DFT results

Ca₂YMoO₆ (C2/m); r2SCAN+U; electron mass (at 3° from the normal to the bc plane): 0.94 m_e; electron mass (along b): 1.5 m_e; electron mass (at 3° from c): 1.6 m_e
Li₂CuSiS₄ (Pmn2₁); DFT-r2SCAN; electron mass (along a): 5.1 m_e; electron mass (along c): 12 m_e; electron mass (along b): 24 m_e